First-principles data

* a-ZrO2, reaction Zr-O + CH3OH → Zr-OCH3 + H-O of one molecule with one Zr-O bond, in the reaction product formed at one typical 2.05 Å bond, where the attacked Zr had 6 O ligands and the departing O bound 3 Zr at 99° and 125° to that bond: r²SCAN+rVV10 (remark: a learned potential made the glass; other bonds change too; the molecule splits at another bond first) distance from the attacked Zr to the leaving O 3.52 Å, distance from the attacked Zr to the molecule's O 2.16 Å, distance from the molecule's O to the transferred H 4.83 Å, distance from the leaving O to the transferred H 0.97 Å